Computed values

non-crystalline In2O3, In atom (bonded to 6 O; 2.56 Å from the defect) at interstitial H (charge +1; as a hydroxyl; nearest metals In at 2.6 Å, In at 2.7 Å, In at 2.8 Å, In at 2.9 Å and In at 2.9 Å)
functional: HSE06 on r²SCAN geometries
remark: such values missed their lab check, which had only other elements; a learned potential made the glass; the sign means little, as η is near 1
¹¹⁵In quadrupole coupling C_Q (eQV_zz/h): 152 MHz

a-In-Zn-O (cation ratio In:Zn = 1:5), In atom (bonded to 4 O and 1 H; to 5 O without the defect; 1.87 Å from the defect) at interstitial H (charge -1; as H on metal; nearest metals Zn at 1.7 Å, In at 1.9 Å, Zn at 2.7 Å, Zn at 2.8 Å and Zn at 3.0 Å)
functional: r²SCAN
remark: such values missed their lab check, which had only other elements; a learned potential made the glass; usually not the lowest form at this charge; includes a lasting rearrangement of the glass
¹¹⁵In quadrupole coupling C_Q (eQV_zz/h): 225 MHz
η_Q: 0.67

a-In-Ga-O (cation ratio In:Ga = 2:1), In atom (bonded to 5 O; 3.83 Å from the defect) at interstitial H (charge -1; as a hydroxyl; nearest metals In at 2.1 Å, In at 2.4 Å, In at 2.4 Å, In at 2.7 Å and In at 2.8 Å)
functional: r²SCAN
remark: such values missed their lab check, which had only other elements; a learned potential made the glass; the structure isn't a minimum in HSE06; it may ionize in a larger cell; metals trap two of the electrons, and in HSE06 such forms are almost never as stable as charge +1; the sign means little, as η is near 1
¹¹⁵In quadrupole coupling C_Q (eQV_zz/h): 166 MHz
η_Q: 0.90

amorphous In-Ga-Zn oxide (In:Ga:Zn = 3:1:1), In atom (bonded to 6 O; 3.85 Å from the defect) at an O vacancy holding one H (charge -1; as H on metal; the missing O was bonded to 4 In; nearest metals In at 2.2 Å, In at 2.3 Å, In at 2.5 Å, In at 2.6 Å and Ga at 3.5 Å)
functional: r²SCAN
remark: such values missed their lab check, which had only other elements; a learned potential made the glass; it may ionize in a larger cell; metals trap two of the electrons, and in HSE06 such forms are almost never as stable as charge +1; the sign means little, as η is near 1
¹¹⁵In quadrupole coupling C_Q (eQV_zz/h): 195 MHz
η_Q: 0.98

amorphous multicomponent oxide with In, Ga and Zn cations in a mole ratio of 1:4:1, In atom (bonded to 5 O; 3.76 Å from the defect) at interstitial H (charge -1; as H on metal; nearest metals Ga at 1.7 Å, Ga at 1.8 Å, Ga at 2.7 Å, Ga at 2.9 Å and Zn at 3.2 Å)
functional: HSE06 on r²SCAN geometries
remark: such values missed their lab check, which had only other elements; a learned potential made the glass; usually not the lowest form at this charge
¹¹⁵In quadrupole coupling C_Q (eQV_zz/h): -305 MHz

a-In-Zn-O (cation ratio In:Zn = 2:1), In atom (bonded to 5 O; 2.73 Å from the defect) at an O vacancy (charge +2; the missing O was bonded to 3 In and 1 Zn; nearest metals In at 2.3 Å, Zn at 2.4 Å, In at 2.7 Å, In at 2.8 Å and In at 3.0 Å)
functional: HSE06 on r²SCAN geometries
remark: such values missed their lab check, which had only other elements; a learned potential made the glass; includes a lasting rearrangement of the glass
¹¹⁵In quadrupole coupling C_Q (eQV_zz/h): -322 MHz

amorphous In-Ga-Zn oxide (In:Ga:Zn = 3:2:1), In atom (with a share of the trapped electrons; neighbours O at 2.13, 2.13 and 2.18 Å; nearest metal Zn at 3.04 Å; 1.7 Å from the defect) at an O vacancy (charge 0; the missing O was bonded to 2 In, 1 Ga and 1 Zn; nearest metals In at 1.7 Å, Ga at 1.8 Å, Zn at 2.2 Å, In at 2.4 Å and In at 3.4 Å)
functional: LAK on r²SCAN geometries
remark: such values missed their lab check, which had only other elements; a learned potential made the glass
¹¹⁵In quadrupole coupling C_Q (eQV_zz/h): 388 MHz
η_Q: 0.15

a-In-Ga-O (cation ratio In:Ga = 1:1), In atom (with a share of the trapped electrons; neighbours O at 2.14, 2.23 and 2.24 Å; nearest metal In at 2.93 Å; 2.0 Å from the defect) at an O vacancy with one H 3.7 Å away (charge -1; as H on metal; the missing O was bonded to 1 In and 2 Ga; the metals nearest to the vacant site are In at 1.5 Å, In at 2.0 Å, In at 2.4 Å, In at 3.3 Å and Ga at 3.3 Å)
functional: HSE06 on r²SCAN geometries
remark: such values missed their lab check, which had only other elements; a learned potential made the glass; it may ionize in a larger cell; metals trap two of the electrons, and in HSE06 such forms are almost never as stable as charge +1
¹¹⁵In quadrupole coupling C_Q (eQV_zz/h): -275 MHz
η_Q: 0.23

amorphous InGaZnO4 cooled from the melt at 270 K/ps, In atom (bonded to 6 O; 3.53 Å from the defect) (the higher in coupling of 2 such) at an O vacancy with one H 2.7 Å away (charge -1; as H on metal; the missing O was bonded to 1 In, 1 Ga and 1 Zn; the metals nearest to the vacant site are In at 1.3 Å, Ga at 1.6 Å, Zn at 2.7 Å, In at 3.1 Å and Ga at 3.4 Å)
functional: LAK on r²SCAN geometries
remark: such values missed their lab check, which had only other elements; a learned potential made the glass; metals trap two of the electrons, and in HSE06 such forms are almost never as stable as charge +1; the sign means little, as η is near 1
¹¹⁵In quadrupole coupling C_Q (eQV_zz/h): -189 MHz

a-In-Ga-O (cation ratio In:Ga = 1:2), In atom (bonded to 6 O at 2.10 to 2.38 Å), melt-quench model no. 8, without defects
functional: r²SCAN
remark: such values missed their lab check, which had only other elements; a learned potential made the glass
¹¹⁵In quadrupole coupling C_Q (eQV_zz/h): 282 MHz
η_Q: 0.64

amorphous multicomponent oxide with In, Ga and Zn cations in a mole ratio of 10:1:1, In atom (bonded to 5 O at 2.09 to 2.35 Å), melt-quench model no. 5, without defects
functional: HSE06 on r²SCAN geometries
remark: such values missed their lab check, which had only other elements; a learned potential made the glass
¹¹⁵In quadrupole coupling C_Q (eQV_zz/h): -262 MHz

amorphous multicomponent oxide with In, Ga and Zn cations in a mole ratio of 2:3:1, In atom (bonded to 6 O; 3.91 Å from the defect) at interstitial H (charge -1; as a hydroxyl; nearest metals Zn at 2.2 Å, In at 2.4 Å, In at 2.6 Å, In at 2.8 Å and Ga at 3.3 Å)
functional: HSE06 on r²SCAN geometries
remark: such values missed their lab check, which had only other elements; a learned potential made the glass; metals trap two of the electrons, and in HSE06 such forms are almost never as stable as charge +1
¹¹⁵In quadrupole coupling C_Q (eQV_zz/h): -163 MHz

amorphous In-Ga-Zn oxide (In:Ga:Zn = 4:1:1), In atom (with a share of the trapped electrons; neighbours O at 2.12, 2.20, 2.28 and 2.36 Å; nearest metal In at 3.16 Å; 1.87 Å from the defect) at an O vacancy holding one H (charge -1; as H on metal; the missing O was bonded to 4 In; nearest metals In at 1.9 Å, In at 1.9 Å, In at 2.2 Å, In at 2.7 Å and In at 3.9 Å)
functional: r²SCAN
remark: such values missed their lab check, which had only other elements; a learned potential made the glass; it may ionize in a larger cell; metals trap two of the electrons, and in HSE06 such forms are almost never as stable as charge +1
¹¹⁵In quadrupole coupling C_Q (eQV_zz/h): -241 MHz
η_Q: 0.69

a-In-Zn-O (cation ratio In:Zn = 1:1), In atom (bonded to 6 O at 2.08 to 2.27 Å), melt-quench model no. 7, without defects
functional: HSE06 on r²SCAN geometries
remark: such values missed their lab check, which had only other elements; a learned potential made the glass
¹¹⁵In quadrupole coupling C_Q (eQV_zz/h): -224 MHz

amorphous multicomponent oxide with In, Ga and Zn cations in a mole ratio of 1:3:6, In atom (bonded to 5 O; 3.56 Å from the defect) at interstitial H (charge +1; as a hydroxyl; nearest metals Zn at 2.5 Å, Zn at 2.5 Å, Zn at 2.6 Å, Ga at 3.1 Å and In at 3.6 Å)
functional: LAK on r²SCAN geometries
remark: such values missed their lab check, which had only other elements; a learned potential made the glass; includes a lasting rearrangement of the glass
¹¹⁵In quadrupole coupling C_Q (eQV_zz/h): 142 MHz

a-In-Zn-O (cation ratio In:Zn = 5:1), In atom (bonded to 5 O at 2.08 to 2.22 Å) (the higher in coupling of 2 such), melt-quench model no. 5, without defects
functional: r²SCAN
remark: such values missed their lab check, which had only other elements; a learned potential made the glass
¹¹⁵In quadrupole coupling C_Q (eQV_zz/h): 271 MHz
η_Q: 0.34

amorphous multicomponent oxide with In, Ga and Zn cations in a mole ratio of 1:3:2, In atom (bonded to 6 O; 3.80 Å from the defect) at an O vacancy (charge +2; the missing O was bonded to 1 In, 2 Ga and 1 Zn; nearest metals In at 2.0 Å, Ga at 2.3 Å, Zn at 2.4 Å, Ga at 2.4 Å and In at 2.7 Å)
functional: HSE06 on r²SCAN geometries
remark: such values missed their lab check, which had only other elements; a learned potential made the glass; includes a lasting rearrangement of the glass
¹¹⁵In quadrupole coupling C_Q (eQV_zz/h): 170 MHz

amorphous multicomponent oxide with In, Ga and Zn cations in a mole ratio of 2:1:1, In atom (bonded to 6 O; 2.45 Å from the defect) at interstitial H (charge +1; as a hydroxyl; nearest metals In at 2.5 Å, In at 2.5 Å, Ga at 2.5 Å, Ga at 2.5 Å and In at 2.9 Å)
functional: LAK on r²SCAN geometries
remark: such values missed their lab check, which had only other elements; a learned potential made the glass
¹¹⁵In quadrupole coupling C_Q (eQV_zz/h): -117 MHz

amorphous multicomponent oxide with In, Ga and Zn cations in a mole ratio of 3:1:2, In atom (with a share of the trapped electrons; neighbours O at 2.12, 2.14, 2.30 and 2.37 Å; nearest metal In at 2.87 Å; 1.69 Å from the defect) at an O vacancy with one H 4.0 Å away (charge -1; as H on metal; the missing O was bonded to 2 In and 2 Zn; the metals nearest to the vacant site are In at 1.3 Å, In at 1.7 Å, In at 2.8 Å, Zn at 3.8 Å and Ga at 3.8 Å)
functional: HSE06 on r²SCAN geometries
remark: such values missed their lab check, which had only other elements; a learned potential made the glass; metals trap two of the electrons, and in HSE06 such forms are almost never as stable as charge +1
¹¹⁵In quadrupole coupling C_Q (eQV_zz/h): 393 MHz
η_Q: 0.49

amorphous In-Ga-Zn oxide (In:Ga:Zn = 2:1:3), In atom (bonded to 5 O at 2.06 to 2.24 Å), defect-free, quenched sample 4
functional: r²SCAN
remark: such values missed their lab check, which had only other elements; a learned potential made the glass
¹¹⁵In quadrupole coupling C_Q (eQV_zz/h): -272 MHz
η_Q: 0.26

amorphous multicomponent oxide with In, Ga and Zn cations in a mole ratio of 2:1:2, In atom (bonded to 5 O; 3.65 Å from the defect) at an O vacancy with one H 3.2 Å away (charge -1; as H on metal; the missing O was bonded to 1 In, 1 Ga and 2 Zn; the metals nearest to the vacant site are Ga at 1.5 Å, In at 1.9 Å, Zn at 2.2 Å, In at 3.0 Å and In at 3.6 Å)
functional: r²SCAN
remark: such values missed their lab check, which had only other elements; a learned potential made the glass; metals trap two of the electrons, and in HSE06 such forms are almost never as stable as charge +1
¹¹⁵In quadrupole coupling C_Q (eQV_zz/h): 258 MHz
η_Q: 0.26

amorphous In-Ga oxide (In:Ga = 1:5), In atom (bonded to 5 O; to 6 O without the defect; 2.50 Å from the defect) at an O vacancy holding one H (charge +1; as H on metal; the missing O was bonded to 1 In and 2 Ga; nearest metals Ga at 1.6 Å, Ga at 2.0 Å, In at 2.5 Å, Ga at 3.3 Å and Ga at 3.6 Å)
functional: r²SCAN
remark: such values missed their lab check, which had only other elements; a learned potential made the glass; the sign means little, as η is near 1
¹¹⁵In quadrupole coupling C_Q (eQV_zz/h): -285 MHz
η_Q: 0.98

amorphous multicomponent oxide with In, Ga and Zn cations in a mole ratio of 1:2:1, In atom (bonded to 6 O; 3.86 Å from the defect) at an O vacancy (charge 0; the missing O was bonded to 1 In and 2 Zn; nearest metals Zn at 1.6 Å, In at 1.6 Å, Zn at 1.9 Å, Ga at 3.4 Å and Ga at 3.6 Å)
functional: HSE06 on r²SCAN geometries
remark: such values missed their lab check, which had only other elements; a learned potential made the glass
¹¹⁵In quadrupole coupling C_Q (eQV_zz/h): -76 MHz

amorphous multicomponent oxide with In, Ga and Zn cations in a mole ratio of 5:1:6, In atom (bonded to 6 O at 2.07 to 2.32 Å), melt-quench model no. 5, without defects
functional: HSE06 on r²SCAN geometries
remark: such values missed their lab check, which had only other elements; a learned potential made the glass
¹¹⁵In quadrupole coupling C_Q (eQV_zz/h): 198 MHz